Calculated properties

## subsurface interstitial P under the Al-terminated Al3Ta(110) surface, 1.4 P atoms/nm², most stable site 2.15 to 5 Å deep
rev-vdW-DF2 results
remark: metastable, as a structure with a displaced host atom lies over 1 eV lower
frequency ν of the softest of the three localized P modes with the host held fixed: 307 1/cm
vibrational wavenumber of P in the frozen host (intermediate mode of three): 401 1/cm
highest of the three P normal-mode frequencies in a rigid host: 551 1/cm

## subsurface interstitial P under the Al/Ir-terminated IrAl(110) surface, 2.0 P atoms/nm², most stable site 2.15 to 4.3 Å deep
rev-vdW-DF2 results
remark: a whole plane shifted sideways, so it may depend on the slab's size; metastable, as a structure with a displaced host atom lies lower
frequency ν of the softest of the three localized P modes with the host held fixed: 319 1/cm
vibrational wavenumber of P in the frozen host (intermediate mode of three): 351 1/cm
highest of the three P normal-mode frequencies in a rigid host: 489 1/cm

## atomic P on the Ni-terminated δ-Ni2Si(100) surface, axes b < a < c, 1.9 P atoms/nm², most stable site
rev-vdW-DF2 results
frequency ν of the softest of the three localized P modes with the host held fixed: 143 1/cm
vibrational wavenumber of P in the frozen host (intermediate mode of three): 218 1/cm
highest of the three P normal-mode frequencies in a rigid host: 321 1/cm